Calculated properties

Calculations on P on Si's site with added H near the interface of nitrided SiO2 on the polar faces of 4H-SiC (0.7 Å into the 4H-SiC from interface 1, the Si face, (0001), of 4H-SiC against nitrided SiO2) with DFT-HSE06 (remark: one site in one model; shallow levels aren't counted) yield a favored charge state with the Fermi energy at the 4H-SiC VBM of 2 e and a q at EF = E_CBM (4H-SiC) of 0.00 e.
Calculations on the aqueous conversion of [Ce(C2O4)2(OH)(H2O)2]²⁻ (distorted capped trigonal prismatic, doublet, ligand bound by 4 carboxyl O) to [Ce(C2O4)2(OH)(H2O)]²⁻ (trigonal prismatic, doublet, ligand bound by 4 carboxyl O) (balanced by liquid water; ligand, in any protonation state: oxalate) with PBE0-D3(BJ)/SMD//B3LYP-D4 with no outer waters (remark: not checked against measurements) yield a standard Gibbs free energy change at 25 °C of -10.3 kJ mol⁻¹.
Calculations on gaseous SnCl2(OiPr) (name: dichloro(isopropoxo)tin) with G0W0@ωB97X-D3(BJ)//ωB97X-D3(BJ) (remark: not checked against measurements) yield an IE of occupied level 13, numbered from the top with degenerate levels merged of 13.6 eV, an IE of occupied level 14, numbered from the top with degenerate levels merged of 13.7 eV, an IE of occupied level 15, numbered from the top with degenerate levels merged of 14.2 eV, an IE of occupied level 16, numbered from the top with degenerate levels merged of 14.9 eV, an IE of occupied level 17, numbered from the top with degenerate levels merged of 15.1 eV and an IE of occupied level 18, numbered from the top with degenerate levels merged of 15.6 eV.
With LC-ωPBE-D3(BJ)/SMD//B3LYP-D4 with no outer waters and a literature proton hydration energy, we obtain for H⁺ release from [In(C₃H₄N₂)₂(H₂O)₄]³⁺ to form [In(C₃H₄N₂)₂(OH)(H₂O)₃]²⁺ in aqueous solution (ligand, in any protonation state: pyrazole) (remark: the same calculation in ωB97M-V/SMD missed its lab check; the method's mean absolute error on like measurements is 4.1 log units) a pK_a at 25 °C of 2.0.
With r²SCAN+rVV10, we obtain for the reaction Hf-O + CH3OH → Hf-OCH3 + H-O of one molecule with one Hf-O bond in amorphous HfSiO4 (at one 2.11 Å bond picked as typical, with the attacked Hf bonded to 6 O, and the leaving O to 1 Si and 2 Hf at angles of 92° and 135° to the bond) (remark: not checked against measurements; a learned potential made the glass; the search is unsure in glasses with a metal) an E(pre-reaction complex) − E(empty glass) − E(free molecule) of 0.25 eV.
Calculations on a surface Hf atom (bonded to 6 O, and to N of the adsorbate; 1.5 Å below the adsorbate-free surface's top heavy atom) beside the adsorbed product of the step O-H* + O-Zr(C5H5)(NMe2)2* → (O)2Zr(C5H5)(NMe2)* + HNMe2 (earlier: ZrCp(NMe2)3 binds at O-H and loses NMe2 as HNMe2) on hydroxylated (1̄11) surface of monoclinic HfO₂ with 2.3 terminal and 2.3 bridging OH groups per nm² (coverage 0.76 per nm²) with HSE06 ΔSCF on r²SCAN+rVV10 geometries (remark: its lab check passed, but had no case like this; the product may have lower forms; less sure for a transition metal in a compound) yield a XPS chemical shift of Hf 4f7/2 from the substrate component of -0.11 eV.
With DFT-r2SCAN, we obtain for a Ga atom (bonded to 5 O; 3.15 Å from the defect) at an O vacancy holding two H (charge +2; as one H on metal and a hydroxyl; the missing O was bonded to 2 Ga and 2 Zn; nearest metals Ga at 1.7 Å, Ga at 2.3 Å, Zn at 2.4 Å, Zn at 2.5 Å and Ga at 3.5 Å) in amorphous ternary oxide containing gallium and zinc in a mole ratio of 2 to 1 (remark: not checked against measurements; a learned potential made the glass; without the cell's charged background, about 0.2 eV higher per unit of positive charge; with the core hole its sign may differ) a ΔEB(Ga 1s, initial state) with respect to the pristine-film Ga average of -0.29 eV and an initial-state chemical shift of the Ga 1s XPS binding energy from the same atom's defect-free value of 0.32 eV.
Calculations on an O atom (bonded to 3 Ga at 1.83 to 2.02 Å) in amorphous ternary oxide containing indium and gallium in a mole ratio of 1 to 5 (defect-free, quenched sample 6) with DFT-r2SCAN (remark: such values missed their lab check; a learned potential made the glass) yield a ¹⁷O QCC (C_Q) of 4.14 MHz and an asymmetry parameter η of the electric field gradient tensor of 0.80.
With DFT-PBEsol, we obtain for the Re(Mo)-C(S) complex in 2H-MoS₂ (2H polytype, at the measured lattice, charge +1, Cs symmetry, local vibrational mode: the 3rd highest of 3) a harmonic frequency of 593 cm-1.
With DFT-r2SCAN, we obtain for P-4m2 Si₃Ge with 3.8×10²⁰ B atoms/cm³ occupying 1.04% of the Si positions (ordered alloy, periodic array of neutral dopants, site beside 4 Si, at the undoped r2SCAN lattice, site symmetry -42m, no spin-orbit coupling) (remark: the same calculation in HSE06 missed its lab check; another form is close in energy, and other methods may prefer it) a hole effective mass from the plasma frequency of 0.325 m0 and a Drude plasma frequency of 1.26 eV.
With r²SCAN+rVV10, we obtain for Pca2₁ ZrO₂ with Sr on 6.25% and Mo on 6.25% of the cation sites (stress-free, one quasi-random Zr28Sr2Mo2O64 cell, uniform polarization reversal through the tetragonal structure) a V/N_cation at the transition state of 34.73 Å^3 and a computed bandgap (at the transition state) of 2.43 eV.
Calculations on the removal of one surface atom as GaBr3(g) on initially bare GaN(101̄0) after substitution of 2.0 N per nm², each by 3 Br (0.99 nm² cell) with r²SCAN+rVV10 (remark: not checked against measurements; an upper bound) yield an E_removal (easiest site found, any ligands from the surface) of 4.81 eV.
With DFT-r2SCAN, we obtain for H_i near the HfO₂/GaAs(001) interface with Ga termination (0.1 Å into the amorphous HfO2 from interface 2, the lower cation-terminated (001) face of GaAs against HfO2, bonded to 1 O at charge +1, bonded to 1 Ga + 1 Hf at charge -1) (remark: one site in one model; shallow levels aren't counted) a stable defect charge at EF − EV = 0, with EV that of GaAs of 1 e and a stable charge state at the CBM of GaAs of -1 e.
Calculations on the point defect Co(In) in GaInZnO₄ (space group R3m) (ordered model, charge +1, 1 unpaired electron, no free-carrier scattering, 1e20 defects/cm³, averaged over directions) with PBEsol (partly with r²SCAN force constants) + T-matrix and Boltzmann transport (remark: the same calculation in r2SCAN missed its lab check on dopants that give free carriers; the defect's scattering is probably a little low; leaves out scattering by the defect's spin or reorientation; the change in the bonds probably reaches beyond the atoms calculated; the real, disordered material conducts heat much less well; sensitive to a small gap between the defect's levels) yield a lattice thermal conductivity κL at 300 K for a boundary mean free path of 20 nm of 4.87 W m-1 K-1, a lattice thermal conductivity κL at 300 K for a boundary mean free path of 100 nm of 8.39 W m-1 K-1 and a lattice thermal conductivity κL at 300 K for a boundary mean free path of 1000 nm of 14.0 W m-1 K-1.
With rev-vdW-DF2//r²SCAN+rVV10, we obtain for the reaction O-GaEt2* + OH → O-GaEt(CH2CH2)* + H2O (hydrogen abstraction by a radical; following O-H* + GaEt3 → O-GaEt2* + C2H6; the grafted Ga is bonded to one O and one OH of the surface) on α-cristobalite SiO2(101) with 4.9 single silanols per nm² (1.63 nm² cell) (remark: not checked against measurements) an energy of reaction ΔEr (reactants and products both separated) of -1.11 eV, a reaction energy from isolated reactants to adsorbed products (before desorption) of -1.67 eV and a desorption energy of the gas-phase product of 0.56 eV.
With r²SCAN on HSE06 geometries, we obtain for the N(O)-N(O) complex in baddeleyite (ZrO₂) (charge +3, spin 1/2, on the O site with 3 Zr at a mean 2.09 Å and the O site with 3 Zr at a mean 2.09 Å, about C1 symmetry, nucleus: O with 4 Zr at 2.15 to 2.27 Å, 2.99 Å from the atom with the most spin) (remark: the sign means little, as η is near 1) a ¹⁷O NQCC of -0.49 MHz.
Calculations on a freestanding (001) thin film (t = 2.88 nm) of HfAl₃ (space group I4/mmm) (D022 structure, 13 atomic layers, both faces Al-terminated, 300 K, current along [010]) with DFT-r2SCAN (remark: not checked against measurements) yield a Sharvin conductance per unit width of 15.6 G₀/nm, a ballistic conductance normalised to cross-sectional area of 0.420 ×10¹⁵ S/m², a ballistic conductance per unit area relative to bulk of 0.806 and a (σ/τ)/(σ/τ)_bulk at equal constant τ of 0.654.
Calculations on *CH₃C(CH)C(CH)CH₃ → *CH₃C(C)C(CH)CH₃ + *H on the Al/Ru-terminated RuAl(110) facet with harmonic transition-state theory on rev-vdW-DF2 (remark: this method missed its lab check on barriers) yield a log10 of the forward rate coefficient in s⁻¹ at 200 °C of 12.6, a log10 of the forward rate coefficient in s⁻¹ at 300 °C of 12.8, a log10 of the forward rate coefficient in s⁻¹ at 400 °C of 12.9 and a log10 of the site-normalized backward rate constant in s⁻¹ at unit coverages, 300 °C of 8.4.
With r²SCAN + one-dimensional multiphonon theory with HSE06 coupling, we obtain for B on Si's site next to C on Si's site in beta-Si3N4 (space group P63/m) (net spin 1 μB at charge 0 and 0 μB at charge -1, in a metastable form at charge 0) (remark: the pair isn't bound at some charges; from an extrapolated curve; near or past the s-wave limit, so it only shows fast capture; such values missed their lab check badly, and real capture can be far faster) a hole capture cross section by direct multiphonon emission at 300 K for the defect in charge state -1 of 2.5e-13 cm².
Calculations on one He atom in glassy TiSi₂O₆ (at one cell's lowest site, centred 2.87 Å from the nearest atom of the undisturbed glass, closest contact He to O 3.11 Å, at rest) with r²SCAN+rVV10 (remark: a learned potential made the glass; bonds of the glass change; counted from a lower form of the glass) yield a highest harmonic vibrational wavenumber of the guest in the rigid glass of 100 cm-1, a 2nd highest harmonic frequency of the guest (host atoms fixed) of 70 cm-1 and a 3rd highest harmonic normal-mode frequency of the gas species with the glass network fixed of 70 cm-1.
With r²SCAN with HSE06 band edges, we obtain for the point defect Coᵢ in cubic Y₂O₃ (space group Ia3̄) (remark: a lower state may be missing; a charge may not be stable; the carriers may be the host's own; a further charge may be stable) a lowest thermodynamically stable charge state of -2 e.
Calculations on an O atom (bonded to 1 In and 2 Ga; to 2 In and 2 Ga without the defect; 2.13 Å from the defect) at an O vacancy holding one H (charge +1; as H on metal; the missing O was bonded to 1 In and 2 Ga; nearest metals Ga at 1.9 Å, In at 2.2 Å, Ga at 2.3 Å, Ga at 3.1 Å and Ga at 3.7 Å) in amorphous ternary oxide containing indium and gallium in a mole ratio of 1 to 2 with DFT-r2SCAN (remark: such values missed their lab check; a learned potential made the glass) yield a ¹⁷O QCC (C_Q) of 6.46 MHz and an asymmetry parameter η of the electric field gradient tensor of 0.36.
Calculations on an O atom (bonded to 2 In and 1 Ga; to 2 In and 2 Ga without the defect; 3.78 Å from the defect) at interstitial H (charge -1; as H on metal; nearest metals In at 1.8 Å, In at 3.0 Å, Ga at 3.1 Å, Ga at 3.2 Å and Ga at 3.2 Å) in a-InGaZnO (In:Ga:Zn = 1:4:1) with DFT-r2SCAN (remark: such values missed their lab check; a learned potential made the glass; usually not the lowest form at this charge; includes a lasting rearrangement of the glass; the sign means little, as η is near 1) yield a ¹⁷O QCC (C_Q) of -2.80 MHz and an asymmetry parameter η of the electric field gradient tensor of 0.96.
With DFT-r2SCAN, we obtain for the point defect P(Ga) in zincblende GaP (space group F4̄3m) (charge 0, C3v symmetry, atom: the defect's P, with 3 P as neighbours) an on-site force constant along the stiffest axis (all other atoms fixed) of 14.2 eV/Å², an intermediate principal value of the onsite force-constant tensor Φii (all other atoms clamped) of 14.2 eV/Å² and a self-force constant along the softest principal axis with the rest of the lattice frozen of 5.12 eV/Å².